trigonal Pd4Se3S5 (No. 156) was studied in r2SCAN+rVV10 (remark: doubtful: it includes the strain energy of another functional's geometry), where its ΔE_mix vs. P-3m1 PdSe2 and P-3m1 PdS2 equals 4.785 meV/atom.